NaLiO (Cmmm) | BEEF-vdW (remark: doubtful: the cell and its end members may not have kept one structure) | energy of mixing from Li2O and Na2O in the P42/mnm structure 40.07 meV/atom
NaLi7O4 (sodium lithium oxide) (#44) | HISS (remark: doubtful: the cell and its end members may not have kept one structure) | energy of mixing from Li2O and Na2O in the P42/mnm structure 30.67 meV/atom